Simulation summary

HSE run on cubic Cu₂Si in Fm3̄m finished: ΔHf = 0.13 eV/atom
GGA-PBEsol run on tetragonal TiCrN in P4/nmm finished: stiffness matrix element C33 = 515.0 GPa, stiffness matrix element C44 = 134.7 GPa, Poisson's ratio (Hill) = 0.252, longitudinal sound velocity vl (polycrystalline) = 8.944 km/s, transverse acoustic velocity vT in polycrystalline form = 5.150 km/s, θD^el = 787.5 K
r²SCAN run on Cd2HgZnSe4 in Amm2 finished: directionally averaged hole effective mass (harmonic mean) = 0.177 m0
HISS+SOC run on In3BP4 in Pmm2 finished: theoretical min. direct gap = 1.446 eV